First-principles data

PBE predicts that GaSb (R3m) (at a (111) biaxial strain of -1.5%) has a lattice constant a of 4.328 Å and a lattice constant c of 10.84 Å.

PBEsol gives a zinc atom occupying a nickel lattice site (ZnNi) in Co₂NiSi₆ (P-3m1) (1 in every 4 substituted) a lattice constant a of 3.785 Å, a lattice constant c of 9.292 Å, a mean distance from the doped site to its 8 nearest neighbours of 2.448 Å and a change in volume per atom of 1.672 %.